DFT results

With MACE-MPA-0 (machine-learned potential), we obtain for Sn3In2Se6 (P-31m) a bulk elastic modulus of 41 GPa. Calculations on titanium manganese sulfide (TiMnS8) (P422) with MACE-MPA-0 (machine-learned potential) yield a bulk elastic modulus of 48 GPa. Calculations on intermetallic SrCuBi (P-6m2) with DFT-r2SCAN yield a bulk elastic modulus of 47 GPa. With DFT-PBEsol, we obtain for BaMoPO6 (P312) a bulk elastic modulus of 115 GPa. With PET-OMAD-S (machine-learned potential), we obtain for HgBe4S2Te3 (R3m) a bulk elastic modulus of 62 GPa. Calculations on cerium iridium palladium silicide (Ce2Ir3PdSi4) (P-4m2) with DFT-PBEsol yield a bulk elastic modulus of 176 GPa. Calculations on Co2NiCuAl4 (Pmm2) with MACE-MPA-0 (machine-learned potential) yield a bulk elastic modulus of 170 GPa. With DFT-r2SCAN, we obtain for zirconium nitride (Zr3N) (P6322) a bulk elastic modulus of 142 GPa. Calculations on Ga5N2P2Sb (R3m) with SevenNet-0 (machine-learned potential) yield a bulk elastic modulus of 60 GPa. Calculations on intermetallic VMnCoNi (Pmmm) with DFT-PBEsol (remark: doubtful) yield a bulk elastic modulus of 225 GPa. Calculations on intermetallic Mo2Ir3Au3 (Pmmn) with MACE-MPA-0 (machine-learned potential) yield a bulk elastic modulus of 211 GPa. Calculations on Ga5ScN6 (Pmm2) (on the lattice of Ga5AlN6) with DFT-r2SCAN yield a bulk elastic modulus of 234 GPa. Calculations on intermetallic Ti5Cu3Ga2 (P3m1) with PET-OMat-S (machine-learned potential) yield a bulk elastic modulus of 93 GPa. With DFT-PBEsol, we obtain for cadmium mercury zinc telluride (Cd2HgZn2Te5) (I-4m2) (with the lattice vectors of Mg2HgZn2Te5) a bulk elastic modulus of 47 GPa. With MACE-MPA-0 (machine-learned potential), we obtain for TiHf2TaO8 (C222) (remark: not the ground state) a bulk elastic modulus of 156 GPa. With DFT-PBEsol, we obtain for intermetallic Y2Zn2Cu (C2/m) (with the lattice vectors of La2Zn2Cu) a bulk elastic modulus of 44 GPa. With DFT-PBEsol, we obtain for intermetallic MnPd2 (Cmcm) (with the lattice vectors of MnFe2) a bulk elastic modulus of 777 GPa. Calculations on BaPdPO6 (P312) with DFT-PBEsol yield a bulk elastic modulus of 115 GPa. With DFT-PBEsol, we obtain for InAl5NAs5 (Pmm2) a bulk elastic modulus of 80 GPa. Calculations on hafnium cobalt selenide (Hf6CoSe2) (P-62m) with rVV10 yield a bulk elastic modulus of 128 GPa. Calculations on Mg3YLu2Pd2Au (Amm2) with PET-OMat-S (machine-learned potential) yield a bulk elastic modulus of 71 GPa. With DFT-PBEsol, we obtain for rubidium scandium telluride (RbScTe2) (P63/mmc) a bulk elastic modulus of 33 GPa. Calculations on intermetallic TaMnPd6 (P4/mmm) with DFT-r2SCAN yield a bulk elastic modulus of 187 GPa. Calculations on intermetallic V6NiSn (Pm-3) with SevenNet-l3i5 (machine-learned potential) yield a bulk elastic modulus of 154 GPa. With EAM (force field), we obtain for intermetallic Ti5Co4Al (P4/mmm) (remark: doubtful: it relaxed to a cell whose proportions differ from the given one's by over 8%) a bulk elastic modulus of 119 GPa. Calculations on intermetallic Co3Au3Sn2 (P-4m2) with MACE-MPA-0 (machine-learned potential) yield a bulk elastic modulus of 130 GPa. Calculations on InAl3N2P2 (P3m1) with PET-MAD-S 1.6 (machine-learned potential) yield a bulk elastic modulus of 109 GPa. Calculations on Au4Zn2Al (I4/mmm) with DFT-PBEsol yield a bulk elastic modulus of 129 GPa. Calculations on In2Al5P6As (R3m) with PET-OMAD-S (machine-learned potential) yield a bulk elastic modulus of 75 GPa. With PET-OMat-S (machine-learned potential), we obtain for intermetallic SrLa2Ag3Au3 (P-62m) a bulk elastic modulus of 56 GPa. With PET-OMat-S (machine-learned potential), we obtain for intermetallic Nb5WMo4 (P4/mmm) a bulk elastic modulus of 215 GPa. With DFT-HSE06, we obtain for intermetallic Nb2NiBi (P21/m) a bulk elastic modulus of 150 GPa.